Computed values

According to hybrid DFT (HSE06), Lu$_{2}$Cd$_{2}$O$_{5}$ [Cmcm] has an enthalpy of formation of -2.42 eV per atom.